DFT results

ZrTeS4 (P2/m), freestanding sheet, 1 layer
functional: HSE06+BSE
binding energy of the lowest zero-momentum exciton: 0.479 eV
photon energy of the first optically allowed exciton resonance: 1.367 eV

ordered Rb0.5Li0.5Cl (Cmcm), neutral lithium monovacancy (V_{Li}), 48-atom cell
functional: r²SCAN
M_tot per cell: 1 μB
maximum spin magnetic moment on a single atom: 0.428 μB

GaB2P3 (Cm), tin substitutional on phosphorus (Sn_{P}) (site 2 of 6), 1 in 12
functional: HSE
calculated largest gap near E_F: 0.351 eV
calculated E_LUMO − E_HOMO: 0.000 eV

ordered Sn0.5Ge0.5O2 (Pmmm), (100) face, 7.6 Å film
functional: TPSS
EA: 5.81 eV

Ba2ZnNAs (P2_1/m)
functional: BEEF-vdW
remark: doubtful: it includes the strain energy of another functional's geometry
formation enthalpy: -0.79 eV atom⁻¹

MgTi2Pt2 (P4/mbm)
functional: PET-OMAD-S (machine-learned potential)
formation enthalpy: -0.76 eV atom⁻¹

Ta5Si3 (Fmmm), Cd substituting for Si (10-fold site), 1 in 12
functional: r²SCAN
average DOS within approximately ±0.4 eV of the Fermi level: 0.299 states/eV per atom

ordered Mg0.5Hg0.5Te0.5Se0.5 (Pm)
functional: WC
m_e*: 0.10 mₑ

NiAgSe3, (010) film, about 12 Å thick (on the ordered crystal's own axes), with Te for the outermost Se
functional: GGA-PBEsol
calculated energy band gap: 0.00 eV

Mg4TeSeCl4 (C2/m)
functional: MS-B86bl
m_e*: 0.45 mₑ

V4Cr3 (Cm), (010) face, 5.8 Å film
functional: BLYP
remark: doubtful: it includes the strain energy of another functional's geometry
surface energy per unit area: 2.63 J m-2

ordered In0.6Ga0.4As (C2), (100) face, 18.7 Å film
functional: HSE
calculated energy band gap: 1.27 eV